{"compound": "Ca3CuGa3Sn2", "space_group": "#189", "method": "r2SCAN", "bulk modulus B [GPa]": 54}
{"compound": "MnS4Ti", "space_group": "#10", "method": "r2SCAN+rVV10", "bulk modulus B [GPa]": 39}
{"compound": "BiNb3O9", "space_group": "#11", "method": "r2SCAN", "bulk modulus B [GPa]": 117}
{"compound": "In4IrSc5", "space_group": "#123", "method": "r2SCAN", "bulk modulus B [GPa]": 81}